Computed values

[r²SCAN+rVV10] methylated silica glass (SiCOH) with three Si atoms per methyl group (simulation cell Si30C10O55H30), reaction Si-O + CH3OH → Si-OCH3 + H-O of one molecule with one Si-O bond, at one 1.63 Å bond picked for a low transition state, with the attacked Si bonded to 4 O, and the leaving O to 2 Si at an angle of 126° to the bond, in the product (remark: the glass is a bond-switching model): attacked-Si Bader charge = 3.25 e, Bader charge on the leaving O atom = -1.51 e, Bader charge q of the O from the incoming molecule = -1.39 e, net Bader charge on the transferring H = 0.68 e